rev-vdW-DF2//r2SCAN+rVV10 run on methylated a-SiO₂ (SiOCH model) with 2.8 Si-CH₃ and 1.4 OH per nm², reaction OH* + Hhfac → hfac* + H2O (Hhfac = hexafluoroacetylacetone (enol)), 1.45 nm² cell (remark: r2SCAN+rVV10 missed its lab check on barriers; one patch of a glass that a learned potential made; the slab may have a lower form) finished: energy barrier with respect to the adsorbed state = 1.18 eV, ETS relative to the separated reactants = 0.44 eV